Formula, Symmetry, Theory, Lowest zone-center optical phonon frequency (negative if imaginary) [cm^-1]
orthorhombic MgHg₂Pb₂S₅ (magnesium mercury lead sulfide), Imm2, DFT (PBEsol), -39.84